In2Cu2STeSe2 in C2 / GGA-PBEsol / bulk modulus: 62 GPa
Ga2AlAs3 in Cmc21 / BEEF-vdW / energy of formation: -0.38 eV per atom